compound	space group	system	method	result
neighborite (sodium magnesium trifluoride)	-	biaxially strained by +2.25% in the (001) plane	PET-OMat-S+D3(BJ) (machine-learned potential)	energy relative to the unstrained cell 5.119 meV/atom; mean in-plane stress, positive in tension 3.073 GPa
chalcopyrite ZnSnP2	I-42d	+0.8% biaxial strain in the (100) plane	PET-OMAD-S+D3(BJ) (machine-learned potential)	energy relative to the unstrained cell 0.814 meV/atom; mean in-plane stress, positive in tension 0.755 GPa
Fe3Co2Ni	P-3m1, no. 164	biaxially strained by +1.5% in the (0001) plane	PET-OMat-S (machine-learned potential)	energy relative to the unstrained cell 5.770 meV/atom; mean in-plane stress, positive in tension 5.286 GPa
HfZr2Ni3	Amm2, no. 38	uniaxially strained by +3.6% along [100], zero transverse strain	PET-OMat-S (machine-learned potential)	energy relative to the unstrained cell 12.47 meV/atom; uniaxial stress, positive in tension 6.495 GPa
HfO2 (hafnium dioxide)	P42/nmc, no. 137	biaxially strained by -2% in the (001) plane	PW91	energy relative to the unstrained cell 16.41 meV/atom; mean in-plane stress, positive in tension -11.97 GPa
LaAgOS	P3m1	-1.6% biaxial strain in the (0001) plane	GGA-PBE	energy relative to the unstrained cell 8.846 meV/atom; mean in-plane stress, positive in tension -3.996 GPa
Co10Pd5Ni	Pm	+2% uniaxial strain along [001], other dimensions held	SevenNet-0 (machine-learned potential)	energy relative to the unstrained cell 4.043 meV/atom; uniaxial stress, positive in tension 5.043 GPa
SnGe3	P3m1, no. 156	+4.5% [1-100]/[0001] shear strain	GFN1-xTB (tight binding)	energy relative to the unstrained cell 3.690 meV/atom; shear stress 0.992 GPa
Ge7C	P3m1, no. 156	biaxially strained by -1.6% in the (0001) plane	PET-MAD-S 1.6 (machine-learned potential)	energy relative to the unstrained cell 5.793 meV/atom; mean in-plane stress, positive in tension -2.954 GPa
Ga4P2AsSb	Cm, no. 8	+0.75% [100]/[010] shear strain	PBEsol+D3(BJ)	energy relative to the unstrained cell 0.135 meV/atom; shear stress 0.255 GPa
In4AsN3	P-43m, no. 215	uniaxially strained by +2.25% along [111], zero transverse strain	GFN1-xTB (tight binding)	energy relative to the unstrained cell 2.829 meV/atom; uniaxial stress, positive in tension 2.088 GPa
Nb5N6	P63/mcm, no. 193	+3% biaxial (11-20) strain at constant perpendicular cell length	LDA	energy relative to the unstrained cell 40.40 meV/atom; mean in-plane stress, positive in tension 19.13 GPa
Li2MnV3O8	P63mc, no. 186	+1.5% [1-100]/[0001] shear strain	MACE-MPA-0 (machine-learned potential)	energy relative to the unstrained cell 0.186 meV/atom; shear stress 0.371 GPa
Se2S	C2, no. 5	biaxially strained by -1% in the (001) plane	LDA	energy relative to the unstrained cell 0.752 meV/atom; mean in-plane stress, positive in tension -0.408 GPa
CsRbPb2Sn2O7	P3	+2% uniaxial strain along [1-100]	PET-MAD-S 1.6 (machine-learned potential)	energy relative to the unstrained cell 1.151 meV/atom; uniaxial stress, positive in tension 1.079 GPa
HfSnS2Se2	-	sheet, +1% uniaxial strain along a shortest lattice vector	r²SCAN	energy relative to the unstrained cell 0.958 meV/atom; uniaxial stress, positive in tension 0.722 N/m